Compound, Symmetry, Case, Theory, Remark, Hole mass (harmonic mean over directions) [m_e]
Sb2SeTe2, -, free-standing 2D crystal, DFT (PBE), -, 0.403
BaSrTi2O6, P4/mmm, -, DFT (PBEsol), doubtful, 1.137